{"formula": "phosphosilicate glass with one P to eight Si (modelled as Si32P4O74)", "case": "reaction P-O + CH3OH → P-OCH3 + H-O of one molecule with one P-O bond, at one 1.58 Å bond picked for a low transition state, with the attacked P bonded to 4 O, and the leaving O to 1 P and 1 Si at an angle of 137° to the bond, in the product", "xc": "r²SCAN+rVV10", "remark": "the glass is a bond-switching model", "r(P_attacked–O_leaving) [angstrom]": 3.19, "distance between the attacked P and the O of the molecule [angstrom]": 1.56, "distance of the transferred hydrogen atom from the molecule's oxygen atom [angstrom]": 3.76, "distance between the leaving O and the transferred H [angstrom]": 0.99}